DFT results

Compound; Case; Theory; Remark; Core-level Rh 3d5/2 binding energy (from the Fermi level, calibrated to one measured line) [eV]; Core-level Rh 3d5/2 binding-energy shift (relative to the substrate's own line) [eV]
clean Rh(111) surface; "surface Rh atom (bonded to H and 9 Rh, and to C of the adsorbate; 0.1 Å above the adsorbate-free surface's top heavy atom; one of 2 alike) beside the adsorbed product of the step Me* → CH2* + H* (earlier: Me is adsorbed alone), areal coverage of 1.01 per square nanometer"; RPBE ΔSCF on r2SCAN+rVV10 geometries; the product may have lower forms; 307.12; -0.10